When Mg3InV16O36 [P1] is calculated with HSE06 (remark: the magnetic order is undecided), the largest atomic magnetic moment is 1.31 Bohr magnetons, the magnetization is 0.05 T and the energy by which FM order is favored over the best competing order is -7 meV per magnetic atom.

When hexagonal PdCr7N16 [P-6m2, #187] is calculated with r2SCAN (remark: the magnetic order is undecided), the largest atomic magnetic moment is 1.84 Bohr magnetons, the magnetization is 0.10 T and the abs((N_↑ − N_↓)/(N_↑ + N_↓)) at EF is 16 %.

Experiment gives SrLaFeO4 (K2NiF4 type, I4/mmm) an ordered moment of 4.96 μB (single crystal, for Fe). We ran r2SCAN+U on tetragonal SrLaFeO4 [P4/nmm, #129] and found that its largest atomic magnetic moment is 3.84 Bohr magnetons, its magnetization is 0.00 T and its energy by which FM order is favored over the best competing order is -220 meV per magnetic atom.

When orthorhombic perovskite CaVO3 is calculated with r2SCAN, the largest atomic magnetic moment is 0.81 Bohr magnetons, the magnetization is 0.22 T and the energy by which FM order is favored over the best competing order is 11 meV per magnetic atom.

We ran r2SCANh on monoclinic Sc3MoN4 [P2/c, #13] and found that its largest atomic magnetic moment is 1.17 Bohr magnetons and its magnetization is 0.00 T.

We ran r2SCAN on TaFeB3 [Cmcm] and found that its largest atomic magnetic moment is 1.70 Bohr magnetons, its magnetization is 0.00 T, its abs((N_↑ − N_↓)/(N_↑ + N_↓)) at EF is 0.00 % and its energy by which FM order is favored over the best competing order is -61 meV per magnetic atom.

When orthorhombic LiNb2O5 [Cmmm, #65] is calculated with HSE06, the largest atomic magnetic moment is 0.26 Bohr magnetons and the magnetization is 0.11 T.

We ran HSE06 on Ni16Ti7SiO32 [P-43m] (remark: the magnetic order is undecided) and found that its largest atomic magnetic moment is 1.71 Bohr magnetons and its magnetization is 0.00 T.